Formula	Symmetry	Method	Remark	Alloy formation enthalpy from the P-3m1 parent compounds MgLaAu2Zn2 and LiLaAu2Zn2 [meV per atom]
LiMgLa2Au4Zn4	C2/m	r²SCAN+SOC	doubtful: it includes the strain energy of another functional's geometry	1.575